Computed values

compound	symmetry	case	method	remark	result
Ca2ScWO6	C2/m	-	DFT (PBEsol)	-	bulk modulus B_0 169 GPa
NaCd2InSe3S	Cm	-	hybrid DFT (HSE06)	-	energy of mixing ΔE_mix (reference states: NaCd2InS4 and NaCd2InSe4, both in space group I-42m) 1.923 meV atom⁻¹
CdIn2GeN4	#121	-	DFT (PBEsol)	-	bulk modulus B_0 146 GPa
ordered Cs2NaAs0.5P0.5	#187	-	PET-OMat-S+D3(BJ) (machine-learned potential)	-	min. optical phonon freq. at Γ (imag. as negative) 34.58 cm-1
ordered Al0.5In0.5Se2	#12	-	r2SCAN+D3(BJ)	-	crystal density 5.218 g/cm³; average nearest-neighbor distance ⟨d_NN⟩ 2.476 Å; unit-cell edge length a 22.36 Å; unit-cell parameter b 3.771 Å; length of lattice vector c 7.023 Å; ∠(a, c) of the conventional cell 100.4 °
ScGaAl2N4	Pmm2	+1% biaxial strain in the (001) plane	DFT (r2SCAN)	without LO-TO splitting	highest phonon wavenumber at q = 0 (without LO–TO splitting) 717 cm-1
BaGeF4	#123	-	DFT (PBEsol)	-	calculated electronic band gap 3.08 eV
ordered Cd0.5Zn1.5PbO4	#166	-	hybrid DFT (HSE06)	-	calculated electronic band gap 0.70 eV